Simulation summary

formula, space group, case, functional, remark, result
4H(b)-TaSe2, -, "S atom occupying a Se lattice site (site 2 of 2), 1-in-32 replacement", BEEF-vdW, "doubtful: the cells may differ in a second way, such as a distortion that only some of them made, so their differences needn't come from the stated change", electronic density of states near the Fermi level (within about 0.4 eV) 0.538 states/eV per atom
orthorhombic Ga5As3Te3, "Pmm2, #25", "neutral Ga vacancy (next to 3 As and 1 Te), 66-atom host supercell, chemical potentials taken from the elemental phases", PET-MAD-S 1.6 (machine-learned potential), -, defect formation energy 2.61 eV
hexagonal BeLa3LuS7, "P63, #173", "P atom occupying a S lattice site (site 1 of 3), 1-in-14 replacement", PBEsol, doubtful, net μ_spin per cell 0.980 Bohr magnetons
orthorhombic Ge9Si5, "Imm2, #44", "P atom occupying a Ge lattice site (site 1 of 9), 1-in-18 replacement", PBEsol, -, substitution energy E_sub 0.38 eV
MgCdZnO3, C2/m, "neutral Zn-on-Cd antisite, 36-atom cell, from the pure elements", PET-OMat-S (machine-learned potential), -, defect formation energy -0.61 eV
cubic Nb6MoSn, "Pm-3, #200", "neutral Nb-on-Mo antisite defect, 32-atom host supercell, chemical potentials taken from the elemental phases", r²SCAN, -, defect formation energy 0.04 eV
rhombohedral Ta2Mo5, "R-3m, #166", "(10-11)-oriented surface, 3.8 Å thick film", PBEsol, -, work function 4.13 eV
K2SiH6, P-3m1, "(11-20) surface, 5.3 Å film", LDA, doubtful: it includes the strain energy of another functional's geometry, E_surf 0.46 J m-2